DFT results

According to GGA-PBEsol, Co2KO3Rb [No. 166] (using the KRbSn2O3 cell parameters) has a net spin moment of 0.43 Bohr magnetons per atom.